Task: estimate the ωB97M-V//PBE0-D3(BJ) result for the gas-phase reaction Ga(iPr-fmd)3 → Ga(iPr-fmd)2 + iPr-fmd (iPr-fmd: N,N'-diisopropylformamidinato) (remark: not checked against measurements).
Answer: bond dissociation energy at 298 K (as an enthalpy) 368.5 kJ/mol, reaction Gibbs free energy at 298 K and 1 bar 295 kJ/mol, reaction Gibbs free energy at 500 K and 1 bar 243 kJ/mol and reaction Gibbs free energy at 700 K and 1 bar 193 kJ/mol